First-principles data

Crystal & Case & Functional & Remark & Result \\
\hline
(O2)_i in a-InGaZnO4 (270 K/ps quench) & averaged over void-adjacent sites & HSE06 (relaxed in HSE06) & a learned potential made the glass; not checked against measurements, and a related check on crystals missed & transition level ε(0/2-) measured down from the CBM 0.60 eV; transition level ε(0/-) measured down from the CBM 0.79 eV; transition level ε(-/2-) measured down from the CBM 0.40 eV \\
single Sn adatom on clean Si(100)-p(2×2) with buckled dimers & no chemical reaction with the support & HSE06+D3(BJ)//r2SCAN+rVV10 & the same calculation in r2SCAN+rVV10 missed its lab check; may include a change of the surface itself; the program warned about an electronic state & adatom binding energy Eb, free-atom reference (positive = bound) 3.47 eV \\